Simulation summary

With r2SCAN meta-GGA, we obtain for AlGa2Ti5 [I4/mmm, No. 139] an energy width ΔE of the hyperbolic window of 0.00 eV and an average imaginary part of the interband relative permittivity (800–2500 nm) of 44.